Simulation summary

DFT (PBEsol) gives gahnite (Al2ZnO4) (ε_[111] = -1.5%, uniaxial) a low-frequency dielectric constant of 9. In the lab, unstrained Al2ZnO4 (Fd-3m) shows a static permittivity of 8.5 (ceramic, at 12.3 GHz).
DFT (r2SCAN) gives Al3CuP2Se2 [P-4m2, no. 115] (biaxially strained by +2% in the (001) plane) (remark: doubtful) a low-frequency dielectric constant of 9.
DFT (r2SCAN) predicts that WAlN3 [Ama2, no. 40] has a low-frequency dielectric constant of 10.
DFT (r2SCAN) gives Zn2HgMgSe4 [I-42m, no. 121] a low-frequency dielectric constant of 11.
DFT (PBEsol) gives BiCd2Ca2K4Sb3 [Fmm2, no. 42] (remark: doubtful) a low-frequency dielectric constant of 14.
DFT (PBEsol) gives MgSnS2 [P3m1] a low-frequency dielectric constant of 18.
DFT (PBEsol) gives TeO2 [C2, no. 5] (biaxially strained by +3% in the (100) plane) (remark: doubtful: it relaxed to a cell whose proportions differ from the given one's by over 8%) a low-frequency dielectric constant of 24. Experimentally, unstrained TeO2 (P41212) has a static permittivity of 23.4 (single crystal, 298 K).
DFT (r2SCAN) predicts that K2Rb2SeS [Pmn21, no. 31] (biaxially strained by -0.5% in the (010) plane) has a low-frequency dielectric constant of 8.
DFT (r2SCAN) gives CdCs2S2 [Ibam, no. 72] (biaxially strained by +1.6% in the (010) plane) a low-frequency dielectric constant of 9.
DFT (PBEsol) gives InTlRb2O4 [P2/m, no. 10] a low-frequency dielectric constant of 13.
DFT (PBEsol) gives BiTeF [P63mc, no. 186] (biaxially strained by -2% in the (0001) plane) a low-frequency dielectric constant of 27.
DFT (r2SCAN) gives Be4Si3CN8 [C2, no. 5] a low-frequency dielectric constant of 9.
DFT (r2SCAN) gives Fr2S3 [Cmc21, no. 36] a low-frequency dielectric constant of 7.
DFT (PBEsol) gives BaMgSbH [P3m1] a low-frequency dielectric constant of 16.
DFT (PBEsol) predicts that GaNbO4 [Cmcm] has a low-frequency dielectric constant of 10.
DFT (PBEsol) predicts that Rb2TeO2F4 [I4/m, no. 87] (ε_[001] = -2.4%, uniaxial) has a low-frequency dielectric constant of 6.